glassy InGaZnO4, In atom (bonded to 5 O; to 4 O without the defect; 3.03 Å from the defect) at an O vacancy holding two H (charge +2; as one H on metal and a hydroxyl; the missing O was bonded to 2 In and 1 Ga; nearest metals Ga at 1.8 Å, In at 2.1 Å, In at 3.0 Å, Ga at 3.7 Å and Ga at 3.7 Å) by LAK on r²SCAN geometries (remark: such values missed their lab check, which had only other elements; a learned potential made the glass) → ¹¹⁵In C_Q 268 MHz
glassy In2O3, In atom (bonded to 6 O; 3.97 Å from the defect) at an O vacancy holding one H (charge +1; as H on metal; the missing O was bonded to 3 In; nearest metals In at 1.9 Å, In at 2.0 Å, In at 2.9 Å, In at 3.6 Å and In at 3.7 Å) by DFT (r2SCAN) (remark: such values missed their lab check, which had only other elements; a learned potential made the glass) → ¹¹⁵In C_Q -75 MHz, ηQ 0.81
amorphous 2:2:1 indium-gallium-zinc oxide, In atom (bonded to 6 O at 2.07 to 2.61 Å), quenched sample no. 8, free of defects by HSE06 on r²SCAN geometries (remark: such values missed their lab check, which had only other elements; a learned potential made the glass) → ¹¹⁵In C_Q -150 MHz
a-InZnO (In:Zn = 1:1), In atom (bonded to 6 O at 2.12 to 2.33 Å), quenched sample no. 1, free of defects by LAK on r²SCAN geometries (remark: such values missed their lab check, which had only other elements; a learned potential made the glass) → ¹¹⁵In C_Q 205 MHz
amorphous 2:1:1 indium-gallium-zinc oxide, In atom (bonded to 6 O; 3.97 Å from the defect) at an O vacancy (charge 0; the missing O was bonded to 1 In, 1 Ga and 1 Zn; nearest metals Zn at 1.5 Å, Ga at 1.7 Å, In at 2.1 Å, Ga at 2.9 Å and Zn at 3.5 Å) by DFT (r2SCAN) (remark: such values missed their lab check, which had only other elements; a learned potential made the glass) → ¹¹⁵In C_Q 209 MHz, ηQ 0.45
a-InZnO (In:Zn = 1:3), In atom (bonded to 4 O and 1 H; to 5 O without the defect; 1.86 Å from the defect) at an O vacancy holding one H (charge +1; as H on metal; the missing O was bonded to 1 In and 3 Zn; nearest metals Zn at 1.9 Å, In at 2.1 Å, Zn at 2.3 Å, Zn at 2.8 Å and Zn at 3.2 Å) by DFT (r2SCAN) (remark: such values missed their lab check, which had only other elements; a learned potential made the glass) → ¹¹⁵In C_Q -274 MHz, ηQ 0.24
amorphous 10:1:1 indium-gallium-zinc oxide, In atom (bonded to 6 O; 3.54 Å from the defect) at an O vacancy holding one H (charge +1; as H on metal; the missing O was bonded to 4 In; nearest metals In at 2.1 Å, In at 2.2 Å, In at 2.3 Å, In at 2.6 Å and In at 3.5 Å) by DFT (r2SCAN) (remark: such values missed their lab check, which had only other elements; a learned potential made the glass) → ¹¹⁵In C_Q -144 MHz, ηQ 0.53
amorphous 4:1:1 indium-gallium-zinc oxide, In atom (bonded to 5 O; 3.32 Å from the defect) at interstitial H (charge +1; as a hydroxyl; nearest metals In at 2.7 Å, Ga at 2.7 Å, In at 2.7 Å, In at 2.8 Å and In at 2.9 Å) by LAK on r²SCAN geometries (remark: such values missed their lab check, which had only other elements; a learned potential made the glass) → ¹¹⁵In C_Q -329 MHz
amorphous In-Ga-Zn oxide (In:Ga:Zn = 3:1:1), In atom (bonded to 6 O; 3.57 Å from the defect) at an O vacancy holding two H (charge 0; as two H on metals; the missing O was bonded to 2 In and 2 Zn; nearest metals Zn at 1.9 Å, In at 2.2 Å, Zn at 2.5 Å, In at 2.5 Å and Zn at 3.0 Å) by DFT (r2SCAN) (remark: such values missed their lab check, which had only other elements; a learned potential made the glass) → ¹¹⁵In C_Q -251 MHz, ηQ 0.33
a-InGaO (In:Ga = 3:1), In atom (bonded to 6 O at 2.10 to 2.25 Å), quenched sample no. 3, free of defects by HSE06 on r²SCAN geometries (remark: such values missed their lab check, which had only other elements; a learned potential made the glass) → ¹¹⁵In C_Q 141 MHz
amorphous 1:3:6 indium-gallium-zinc oxide, In atom (bonded to 5 O; 3.98 Å from the defect) at an O vacancy (charge 0; the missing O was bonded to 4 Zn; nearest metals Zn at 1.6 Å, Zn at 1.7 Å, Zn at 1.8 Å, Zn at 1.9 Å and Zn at 2.7 Å) by HSE06 on r²SCAN geometries (remark: such values missed their lab check, which had only other elements; a learned potential made the glass; the sign means little, as η is near 1) → ¹¹⁵In C_Q -271 MHz
amorphous 1:1:2 indium-gallium-zinc oxide, In atom (with a share of the trapped electrons; neighbours O at 2.07, 2.10 and 2.30 Å; nearest metal In at 2.78 Å; 3.05 Å from the defect) at an O vacancy holding one H (charge -1; as H on metal; the missing O was bonded to 3 In and 1 Zn; nearest metals Zn at 1.9 Å, In at 2.2 Å, In at 2.6 Å, In at 3.1 Å and Zn at 3.7 Å) by HSE06 on r²SCAN geometries (remark: such values missed their lab check, which had only other elements; a learned potential made the glass; metals trap two of the electrons, and in HSE06 such forms are almost never as stable as charge +1; includes a lasting rearrangement of the glass) → ¹¹⁵In C_Q -487 MHz, ηQ 0.70